Computed values

With HSE06@PBE, we obtain for a (001)-oriented surface of anatase-type zirconia (16.2 Å thick film) an E_vac − E_VBM of 7.15 eV. Calculations on a (11-20)-oriented surface of Cd5S2SeTe2 [R3m] (6.5 Å thick film) with GGA-PBEsol yield an E_vac − E_VBM of 5.54 eV. With GGA-PBEsol, we obtain for a (100)-oriented surface of GeO4Si [Cmmm] (9.2 Å thick film) an E_vac − E_VBM of 7.80 eV. Calculations on a (11-20)-oriented surface of AlGaNP [P3m1] (3.5 Å thick film) with r2SCAN meta-GGA yield an E_vac − E_VBM of 5.88 eV. With HSE06@PBE, we obtain for a (110)-oriented surface of H6LiNaSi [F-43m] (5.0 Å thick film) an E_vac − E_VBM of 5.64 eV. With GGA-PBE, we obtain for a (100)-oriented surface of Ge3Si2Sn [I-4m2] (6.1 Å film with H-terminated surfaces) an E_vac − E_VBM of 4.45 eV. Calculations on a (100)-oriented surface of orthorhombic zinc germanium nitride [Pna21] (8.1 Å thick film) with GGA-PBEsol yield an E_vac − E_VBM of 5.58 eV. Calculations on a 2D slab of Bi2Cl2IP [Pmn21] (2 ML) with HSE06 hybrid DFT yield an E_vac − E_VBM of 5.47 eV. With GGA-PBE, we obtain for a (100)-oriented surface of hafnium oxide [P42/nmc] (14.4 Å thick film) an E_vac − E_VBM of 5.73 eV. Calculations on a (11-20)-oriented surface of GeSi [P-3m1] (9.9 Å film with H-terminated surfaces) with r2SCAN meta-GGA yield an E_vac − E_VBM of 4.74 eV. With PBEsol+D3, we obtain for the (11-20) surface of InAlN2 [P3m1] (5.0 Å film) an E_vac − E_VBM of 5.06 eV. With GGA-PBE, we obtain for a (11-20)-oriented surface of Ge2SeSnTe2 [P3m1] (8.5 Å thick film) an E_vac − E_VBM of 4.77 eV. With vdW-DF2, we obtain for a 2D slab of 1T-hafnium disulfide (5 ML) an E_vac − E_VBM of 6.67 eV. Calculations on a (11-20)-cut slab of CdS4Zn3 (film thickness ~8 Å, plane indexed on the ordered lattice, O replacing the outermost S atoms) with r2SCAN meta-GGA yield an E_vac − E_VBM of 6.19 eV. Calculations on the (010) surface of monoclinic KO3Cl [P21/m] (16.8 Å film) with r2SCAN meta-GGA yield an E_vac − E_VBM of 6.94 eV. Calculations on a (110)-cut slab of boron nitride (around 8 Å in thickness) with GGA-PBEsol yield an E_vac − E_VBM of 6.63 eV.